| compound | system | functional | remark | log10 of the rate of crossing the barrier in s⁻¹ (from the gas at 1 Torr, per free site, 100 °C) | log10 of the rate of crossing the barrier in s⁻¹ (from the gas at 1 Torr, per free site, 200 °C) | log10 of the rate of crossing the barrier in s⁻¹ (from the gas at 1 Torr, per free site, 300 °C) | log10 of the rate of crossing the barrier in s⁻¹ (from the gas at 1 Torr, per free site, 400 °C) | log10 of the rate constant of crossing the barrier in s⁻¹ (from the adsorbed state, 100 °C) | log10 of the rate constant of crossing the barrier in s⁻¹ (from the adsorbed state, 200 °C) |
|---|---|---|---|---|---|---|---|---|---|
| α-cristobalite SiO2(101) with 4.9 single silanols per nm² | reaction O-Zr(MeCp)2(OMe)* + NH3 → O-Zr(MeCp)2(NH2)* + MeOH (co-reactant's ligand exchange; following O-H* + Zr(MeCp)2Me(OMe) → O-Zr(MeCp)2(OMe)* + CH4; the grafted Zr is bonded to one O of the surface), 1.63 nm² cell | transition-state theory on r2SCAN+rVV10 | this method missed its lab check on barriers; the products lie above the transition state | 0.4 | 0.8 | 1.1 | 1.3 | 4.3 | 6.0 |